Simulation summary

According to HSE06 hybrid DFT, Ge₂CdBi₂ (I4/mmm) (same cell size and shape as Sn₂CdBi₂) has a N(E) within ~0.2 eV of EF of 0.515 states/eV per atom.

According to PBEsol+DMFT, PdSrF₅ (Immm) (same cell size and shape as CaPdF₅) has a largest lasting magnetic moment of any d shell in the paramagnetic regime of 0.721 μB, a largest instantaneous d-electron local moment of 1.147 μB and an effective mass enhancement of 5.742.

According to r2SCAN meta-GGA, Al₂In₂NAs₃ (P3m1) has a volume per atom of 22.1 A^3/atom.

According to HISS, Cr₇V (I4/mmm) has a N(E) within ~0.2 eV of EF of 0.407 states/eV per atom.

At the r2SCAN+rVV10 level, LiCoBa₂N (P4/mmm) (same cell size and shape as Ba₂CoAgN) shows a magnetic moment per atom of 0.00 μ_B/atom.

At the PET-OMAD-S (machine-learned potential) level, Zn₂Cd₃S₃Te₂ (I-4m2) shows a min. optical phonon freq. at Γ (imag. as negative) of 34.10 cm-1.

At the AM05 level, ZrYN₂ (P4/mmm) shows a bulk modulus K of 215 GPa.

At the r2SCAN meta-GGA level, BiPd₆Pb (P4/mmm) shows a crystal density of 12.84 g/cm³, an average nearest-neighbor distance of 2.881 Å, a lattice constant a of 4.091 Å, a c lattice constant of 8.149 Å and a Pb-site bond length averaged over the 12 nearest neighbours of 2.882 Å.